Computed values

DFT (LDA) gives Ti3C2Ge [P63/mmc] (remark: doubtful: the average over energy may be far from the value at the Fermi level itself, and can even change the other way) a mean density of states in a window of roughly ±0.4 eV centred on EF of 0.314 states/eV per atom.

DFT-PBE gives BaCuCoAs2 [F222] a mean density of states in a window of roughly ±0.4 eV centred on EF of 0.789 states/eV per atom and a highest spin moment of any atom of 1.058 μB.